ordered Hg0.25Zn0.75Te (Pmn2_1) by r2SCAN+rVV10 => F_vib including zero-point energy at 50 K 20 meV atom⁻¹, F_vib including zero-point energy at 100 K 13 meV atom⁻¹, F_vib including zero-point energy at 200 K -16 meV atom⁻¹, F_vib including zero-point energy at 298 K -56 meV atom⁻¹, F_vib including zero-point energy at 600 K -223 meV atom⁻¹, F_vib including zero-point energy at 1000 K -504 meV atom⁻¹